1. CuSn4 (space group Ccce), (110) surface, 5.6 Å film: r²SCAN work function φ 4.4 eV
2. Pt3Ni3Ge2Si (space group Pm): PBEsol average DOS within approximately ±0.4 eV of the Fermi level 0.275 states/eV per atom